DFT results

According to DFT (PBEsol), BiGaNi2 (space group Pmc2_1, No. 26) has a formation energy of -0.1 eV/atom.
According to RPBE, the (100) AgAs2CuS2 surface (space group Pmn2_1, No. 31) (5.7 Å thick film) has an ionization potential of 4.8 eV.
At the DFT (PBEsol) level, the (11-20) F6FeLiRb2 surface (space group P-3m1, No. 164) (6.1 Å thick film) shows an electron affinity of 4.1 eV.
According to DFT (PBEsol), AlCo4Ti (space group F-43m, No. 216) has a lattice constant a of 6.507 Å.
At the DFT (PBEsol) level, the (100) FeLiP surface (space group P4/nmm, No. 129) (7.3 Å thick film) (remark: doubtful) shows a surface energy of 1.9 J/m2.
At the DFT (PBE) level, a neutral As vacancy (site 4 of 4) in Al4PAs3 (space group Cm) (32-atom cell) (remark: doubtful) shows a net spin moment of the cell of 0.332 μB and a largest spin moment on one atom of 0.026 μB.
At the DFT (PBEsol) level, the (010) AsGaIn2Sb2 surface (space group Cm, No. 8) (6.7 Å thick film) (remark: doubtful: it includes the strain energy of another functional's geometry) shows a surface energy of 0.5 J/m2.
According to PET-OMat-S (machine-learned potential), V_N^{0} in wurtzite AlN (space group P6_3mc, No. 186) (biaxially strained by -1.5% in the (0001) plane, supercell of 36 atoms, nitrogen-rich) has a formation energy of 4.4 eV.
According to DFT (PBE), spinel ZnIn2O4 (space group Fd-3m) has an electron effective mass of 0.17 m_e.
At the DFT (PBEsol) level, Ga_Al in Heusler AlMn2V (space group Fm-3m, No. 225) (1 out of 8) (remark: doubtful) shows a lattice constant a of 5.741 Å, a mean distance from the doped site to its 8 nearest neighbours of 2.491 Å and a change in volume per atom of -0.089 %.
At the DFT-LDA level, V_O^{0} in CNb2O (space group Imm2, No. 44) (36-atom supercell, elemental reference states) (remark: doubtful: it includes the strain energy of another functional's geometry) shows a formation energy of 5.9 eV.
At the DFT (PBEsol) level, a neutral Cu interstitial in AgYO2 (space group P63/mmc) (32-atom cell) shows a largest shift of a host atom of 2.979 Å.
According to DFT (r2SCAN), Ga_Be in BeCdHgSe3 (space group P3m1, No. 156) (1 out of 4) has a lattice constant a of 4.172 Å, a lattice constant c of 10.29 Å, a mean distance from the doped site to its 4 nearest neighbours of 2.641 Å and a change in volume per atom of 3.625 %.
According to DFT (r2SCAN), the (11-20) CdSeTeZn surface (space group R3m, No. 160) (8.6 Å thick film) has an electron affinity of 3.8 eV.
According to RPBE, AlLa3O6 (space group Cmc2_1, No. 36) (remark: doubtful: it includes the strain energy of another functional's geometry) has a formation energy of -3.2 eV/atom.
At the r²SCAN+rVV10 level, a 2D form of Br2Ni (space group R-3m, No. 166) (2-layer) shows an electron affinity of 4.9 eV.